Simulation summary

According to RPBE//rev-vdW-DF2, the reaction Al(MeCp)Cl* → AlCl* + (MeCp)* on Al-terminated D023-ZrAl3(110) has an activation energy from the adsorbed reactant of 0.45 eV.

According to optB88-vdW//rev-vdW-DF2, the surface reaction Rh(acac)3(ads) → Rh(acac)2(ads) + acac(ads) on Rh(211) at an initial B coverage of 11.2 nm⁻² (1.78 nm² cell, acac: acetylacetonate) (remark: the same calculation in rev-vdW-DF2 missed its lab check on clean surfaces' barriers; the surface itself rearranges; DFT didn't follow the whole path) has an activation energy from the adsorbed reactant of 1.21 eV.

According to optB88-vdW//rev-vdW-DF2, the reaction TaF5* → TaF4* + F* on Si-terminated TaSi2(10-12) precovered with 17.7 Ta per nm² (1.53 nm² cell) (remark: the same calculation in rev-vdW-DF2 missed its lab check on clean surfaces' barriers; an adsorbed state may be short-lived; the layer has a lower arrangement that the search missed; the surface itself rearranges; a lower path, on which other bonds change too, may exist) has an activation energy from the adsorbed reactant of 0.52 eV.

According to r²SCAN+rVV10//rev-vdW-DF2, the dissociation of adsorbed BH3 to adsorbed BH2 and H on Mo(321) with 1.8 preadsorbed acetylacetonate ligands per nm² (1.67 nm² cell, acac: acetylacetonate) (remark: the same calculation in rev-vdW-DF2 missed its lab check on clean surfaces' barriers; the layer has a lower arrangement that the search missed) has an activation energy from the adsorbed reactant of 0.04 eV and a reverse activation barrier from the separately adsorbed products of 0.87 eV.

At the optB88-vdW//rev-vdW-DF2 level, dissociation of adsorbed Si2H6 into 2 adsorbed SiH3 on the Si-terminated NbSi2(10-12) surface precovered with 13.7 Si per nm² (in-plane cell area 1.53 nm²) (remark: the same calculation in rev-vdW-DF2 missed its lab check on clean surfaces' barriers; the layer has a lower arrangement that the search missed) shows an activation energy from the adsorbed reactant of 1.05 eV, a reverse activation barrier from the separately adsorbed products of 2.12 eV and an E_TS − E(gas-phase reactant) of 0.51 eV.

According to RPBE//rev-vdW-DF2, the reaction SiH* → H* + Si* on Si-terminated Mo3Si(110) precovered with 4.4 Cl per nm² (in-plane cell area 1.35 nm²) has an activation energy from the adsorbed reactant of 0.50 eV and a reverse activation barrier from the separately adsorbed products of 0.27 eV.

At the RPBE//rev-vdW-DF2 level, the elementary step cyclo[CCHCHCHCHCH]_ads → cyclo[CCCHCHCHCH]_ads + H_ads at the Si-terminated Mo5Si3(110) surface shows an activation energy from the adsorbed reactant of 1.06 eV.

According to RPBE//rev-vdW-DF2, the elementary step SiHCl3* → SiCl3* + H* on RuSi(110) (CsCl structure, Ru/Si termination) precovered with 14.4 Si nm⁻² (in-plane cell area 0.97 nm²) (remark: the reactant is unbound in this method, so this means little) has an activation energy from the adsorbed reactant of 1.00 eV.